Simulation summary

An O atom (in O2; bonded to O, and to Si of the surface) of reacted O2 (turned into CH3O2 (with CH3 from the slab, on Si)) on α-cristobalite SiO2(101) with 2.4 OSiMe3 and 2.4 OH per nm² (coverage 0.61 per nm²) was studied in r²SCAN on r²SCAN+rVV10 geometries (remark: one of several forms of this termination; other products may be lower), where its Bader charge of O (ground state) equals -0.82 e.

A surface O atom (bonded to Zr, and to Zr of the adsorbate; accepting an H bond from O; 0.3 Å above the adsorbate-free surface's top heavy atom) beside the adsorbed product of the step O-Zr(C5H5)(NMe2)2* + H2O → O-Zr(C5H5)(NMe2)(OH)* + HNMe2 (earlier: ZrCp(NMe2)3 binds at O-H and loses NMe2 as HNMe2) on hydroxylated monoclinic ZrO2(-111), with 4.5 bridging OH per nm² (coverage 0.75 per nm²) was studied in r²SCAN on r²SCAN+rVV10 geometries (remark: the product may have lower forms), where its Bader charge of O (ground state) equals -1.24 e and its Bader charge of O (with the core hole, counting its charge) equals -0.77 e.

An O atom (bonded to 3 Hf at 2.13 to 2.25 Å and 1 Ti at 2.31 Å; 2.4 Å into the amorphous HfO2 from the electrode's outer plane) in a stack of amorphous HfO2 between Ti3AlC(001) electrodes was studied in r2SCAN (remark: one small model of the interface; the stack's own moments are left out), where its Bader charge of O (ground state) equals -1.40 e and its gain of electrons on the atom with a core hole (in the bands within about 1 eV of the Fermi level) equals -0.01.

Within r²SCAN on r²SCAN+rVV10 geometries, an O atom (in a molecule with no bond to the surface; bonded to H and C; accepting 2 H bonds from O, donating an H bond to O) of intact adsorbed MeOH on hydroxylated α-Al2O3(0001) slab carrying 15.3 bridging OH groups per square nanometer of surface (coverage = 0.73/nm2) is found to have a Bader charge of O (ground state) of -1.25 e, a Bader charge of O (with the core hole, counting its charge) of -0.73 e and an adsorbate's gain of Bader electrons with the core hole (which overstates the charge transfer) of 0.13.

An O atom (bonded to C and Si, and to Ga of the surface) of intact adsorbed Si(OEt)4 on amorphous InGaZnO4 with 6.9 OH per nm² (coverage 0.86 per nm²) was studied in r²SCAN on r²SCAN+rVV10 geometries (remark: one small patch, and a learned potential made the glass; the surface is metastable, as it has a lower form; partly dissociated, with a bond stretched by over 18%; a bond of the surface opens), where its Bader charge of O (ground state) equals -1.28 e, its Bader charge of O (with the core hole, counting its charge) equals -0.76 e and its adsorbate's gain of Bader electrons with the core hole (which overstates the charge transfer) equals 0.21.

Within r²SCAN on r²SCAN+rVV10 geometries, an O atom (bonded to N, and to Ir of the surface) of intact adsorbed N2O on bare Ir(111) (coverage 0.98 per nm²) (remark: at best metastable, as a reacted form is lower) is found to have a Bader charge of O (ground state) of -0.55 e, a Bader charge of O (with the core hole, counting its charge) of -0.42 e and an adsorbate's gain of Bader electrons with the core hole (which overstates the charge transfer) of 0.81.

Substitutional arsenic on the germanium site (As_Ge) in rutile GeO2 (in the q = +1 charge state) was studied in r2SCAN, where its Bader charge of O (mean over 4 atoms 1.8 Å from the defect's centre) equals -1.23 e, its Bader charge of O (mean over 2 atoms 1.9 Å from the defect's centre) equals -1.24 e, its Bader charge of Ge (mean over 2 atoms 2.9 Å from the defect's centre) equals 2.58 e, its Bader charge of O (mean over 4 atoms 3.3 Å from the defect's centre) equals -1.29 e and its Bader charge of O (mean over 3 atoms 3.4 Å from the defect's centre) equals -1.29 e.

Within r2SCAN, the fluorine–oxygen complex (F_O–O_N) in sinoite (Si2N2O) (charge 0, atom: O with 2 Si at 1.65 to 1.66 Å, part of the defect) is found to have a Bader charge of O (ground state) of -1.63 e and a change in the Bader charge of O (from the perfect crystal) of 0.01 e.

Within r2SCAN, the nitrogen–hydrogen complex (N_O–H_i) in bixbyite In2O3 (charge 0, atom: O with 4 In at 2.11 to 2.28 Å, 2.8 Å from the defect) is found to have a Bader charge of O (ground state) of -1.29 e and a change in the Bader charge of O (from the perfect crystal) of 0.00 e.

A surface O atom (bonded to H and Hf, and to In of the adsorbate; 0.1 Å above the adsorbate-free surface's top heavy atom) beside intact adsorbed InMe3 on hydroxylated monoclinic HfO2(-111), with 2.3 terminal OH and 2.3 bridging OH per nm² (coverage 0.76 per nm²) was studied in r²SCAN on r²SCAN+rVV10 geometries, where its Bader charge of O (ground state) equals -1.29 e and its Bader charge of O (with the core hole, counting its charge) equals -0.82 e.

An O atom (in ClMoO2; bonded to Mo, and to Y of the surface; one of 2 alike) of the adsorbed product of the step O-H* + MoO2Cl2 → O-MoO2Cl* + HCl on Y2O3(111) (bixbyite, hydroxylated, bridging OH: 3.1 nm⁻²) (coverage = 0.52/nm2) was studied in r²SCAN on r²SCAN+rVV10 geometries (remark: the product may have lower forms), where its Bader charge of O (ground state) equals -0.97 e.

A surface O atom (bonded to H and 3 Mg, and to Hf of the adsorbate; 0.2 Å above the adsorbate-free surface's top heavy atom; one of 2 alike) beside the adsorbed product of the step O-H* + HfCl4 → O-HfCl3* + HCl on OH-terminated MgO(111) with a bridging OH density of 13.1 nm⁻² (coverage = 1.09/nm2) was studied in r²SCAN on r²SCAN+rVV10 geometries (remark: the product may have lower forms), where its Bader charge of O (ground state) equals -1.43 e and its Bader charge of O (with the core hole, counting its charge) equals -0.91 e.

Within r2SCAN, an interstitial hydrogen atom (H_i) in A-type La2O3 (charge +1, atom: O with 1 H at 0.98 Å and 6 La at 2.72 to 3.00 Å, 1.0 Å from the defect) is found to have a Bader charge of O (ground state) of -1.38 e and a change in the Bader charge of O (from the perfect crystal) of 0.06 e.

Within r²SCAN on r²SCAN+rVV10 geometries, an O atom (in C2H4O; bonded to C, and to Si of the surface) of reacted MeCHO (inserted into a surface Si-Si bond) on (2×1)-reconstructed Si(100) surface with each dimer atom capped by one Cl (coverage = 0.85/nm2) (remark: other products may be lower) is found to have a Bader charge of O (ground state) of -1.38 e, a Bader charge of O (with the core hole, counting its charge) of -0.82 e and an adsorbate's gain of Bader electrons with the core hole (which overstates the charge transfer) of 0.33.

A missing silicon atom (v_Si) in zircon-type ZrSiO4 (in the q = -4 charge state) was studied in r2SCAN, where its Bader charge of O (mean over 4 atoms 1.8 Å from the defect's centre) equals -1.16 e, its Bader charge of Zr (mean over 2 atoms 2.7 Å from the defect's centre) equals 2.71 e, its Bader charge of O (mean over 4 atoms 3.4 Å from the defect's centre) equals -1.49 e, its Bader charge of Zr (mean over 4 atoms 3.5 Å from the defect's centre) equals 2.66 e, its Bader charge of O (mean over 2 atoms 3.6 Å from the defect's centre) equals -1.49 e and its Bader charge of Si (one atom 3.6 Å from the defect's centre) equals 3.19 e.

Within r2SCAN, a vacancy of Cu in Cu2O (Pn-3m) (charge -1, atom: O with 3 Cu at 1.81 to 1.82 Å, 1.6 Å from the defect) is found to have a Bader charge of O (ground state) of -1.04 e and a change in the Bader charge of O (from the perfect crystal) of 0.06 e.

An O atom (bonded to C and Ge; one of 4 alike) of gaseous tetraethoxygermane (Ge(OEt)4) (isolated molecule) was studied in r²SCAN on r²SCAN+rVV10 geometries, where its Bader charge of O (ground state) equals -1.20 e and its Bader charge of O (with the core hole, counting its charge) equals -0.69 e.

Within r2SCAN, an O atom (bonded to 2 Hf at 1.99 to 2.00 Å and 1 Ti at 2.04 Å; 2.1 Å into the monoclinic HfO2(001) from the electrode's outer plane) in a stack of TiN(111)/m-HfO2(001)/TiN(111) stack (remark: one small model of the interface) is found to have a Bader charge of O (ground state) of -1.35 e and a gain of electrons on the atom with a core hole (in the bands within about 1 eV of the Fermi level) of -0.01.

Substitutional aluminum on the zinc site (Al_Zn) in ZnO (charge +1, atom: O with 1 Al at 1.79 Å and 3 Zn at 2.05 to 2.06 Å, 1.8 Å from the defect) was studied in r2SCAN, where its Bader charge of O (ground state) equals -1.44 e and its change in the Bader charge of O (from the perfect crystal) equals -0.17 e.

Within r2SCAN, one additional O atom incorporated in an amorphous Ru72B28 matrix (in one cell, at the highest saddle of the easiest endless path, with nearby atoms B 1.41, Ru 2.00, Ru 2.13, Ru 2.33, Ru 2.45 Å away) (remark: a learned potential made the glass) is found to have a Bader charge of O of -1.32 e, a rough partial volume of O of 10.0 Å³ and a largest displacement of a host atom (one of Ru) of 0.65 Å.

O migration by the interstitial mechanism in NbAl3 (I4/mmm) (at the highest saddle for diffusion within the (001) plane, O next to 3 Al) was studied in r2SCAN, where its Bader charge of O equals -1.76 e and its Bader volume of O equals 11.4 Å³.

Within r²SCAN on r²SCAN+rVV10 geometries, an O atom (in C4H12HfO4; bonded to C and Hf; accepting an H bond from N) of reacted Hf(OMe)4 (turned into C4H12FHfO4 (with F from the slab, on Si)) on β-Si3N4(0001) with 6.0 F and 6.0 NH per nm² (coverage = 0.67/nm2) (remark: other products may be lower) is found to have a Bader charge of O (ground state) of -1.22 e, a Bader charge of O (with the core hole, counting its charge) of -0.70 e and an adsorbate's gain of Bader electrons with the core hole (which overstates the charge transfer) of 0.10.

Within r²SCAN on r²SCAN+rVV10 geometries, an O atom (bonded to C, and to 2 Mo of the surface) of intact adsorbed RuCpEt(CO)2 on Mo(110) surface with a 1/2 ML (2×1) oxygen overlayer in threefold sites (coverage = 0.89/nm2) is found to have a Bader charge of O (ground state) of -1.17 e, a Bader charge of O (with the core hole, counting its charge) of -0.77 e and an adsorbate's gain of Bader electrons with the core hole (which overstates the charge transfer) of 0.79.

An O atom (bonded to C; one of 4 alike) of intact adsorbed Mo(CO)6 on clean NiSi(010) (Pnma setting, b the shortest axis) (coverage = 0.89/nm2) was studied in r²SCAN on r²SCAN+rVV10 geometries (remark: the thin slab distorts; the surface is metastable, as it has a lower form; at best metastable, as a reacted form is lower; a bond of the surface opens), where its Bader charge of O (ground state) equals -1.15 e, its Bader charge of O (with the core hole, counting its charge) equals -0.73 e, its adsorbate's gain of Bader electrons with the core hole (which overstates the charge transfer) equals 0.80 and its range of the initial-state O 1s shifts over the like atoms (highest less lowest) equals 0.27 eV.

Within r²SCAN on r²SCAN+rVV10 geometries, an O atom (in C2H3O; bonded to C, and to 3 Ta of the surface) of reacted acetic acid (split into C2H3O (on Ta) and OH (on Ta)) on bare (110)-oriented tantalum surface (coverage = 0.81/nm2) (remark: other products may be lower) is found to have a Bader charge of O (ground state) of -1.18 e, a Bader charge of O (with the core hole, counting its charge) of -0.76 e and an adsorbate's gain of Bader electrons with the core hole (which overstates the charge transfer) of 0.65.

The silicon–silicon complex (Si_Hf–Si_Hf) in HfZrO4 (Pc) (polar orthorhombic phase, Hf and Zr in alternate (001) planes, charge 0, atom: O with 1 Si at 1.71 Å and 2 Zr at 2.07 to 2.23 Å, 1.7 Å from the defect) was studied in r2SCAN, where its Bader charge of O (ground state) equals -1.43 e and its change in the Bader charge of O (from the perfect crystal) equals -0.09 e.

Within r2SCAN, Y on Ti's site in tetragonal SrTiO3 (I4/mcm) (charge -1) is found to have a Bader charge of O (mean over 6 atoms 2.1 Å from the defect's centre) of -1.32 e, a Bader charge of Sr (mean over 2 atoms 3.4 Å from the defect's centre) of 1.62 e, a Bader charge of Sr (mean over 6 atoms 3.5 Å from the defect's centre) of 1.61 e and a Bader charge of Ti (mean over 3 atoms 3.9 Å from the defect's centre) of 2.29 e.

O at a vacancy trap on the Al sublattice of PtAl2 (Fm-3m) (O adjacent to 3 Al, after one Pt hops from its regular site into the Al vacancy) was studied in r2SCAN, where its Bader charge of O equals -1.75 e and its Bader volume of O equals 15.1 Å³.